Computed values

| formula | symmetry | system | method | closest argon–tellurium distance, charge state 0 [angstrom] |
|---|---|---|---|---|
| monoclinic BiSbTe₃ | No. 10 | interstitial argon atom, ordered alloy | r²SCAN+rVV10 | 3.16 |